Calculated properties

EuPtAl2 (space group R-3m) was studied in r2SCAN, where its B_0 equals 72 GPa.
Ca10N4SeS3 (space group P1) was studied in r2SCAN, where its Debye characteristic temperature from elastic data equals 417.7 K.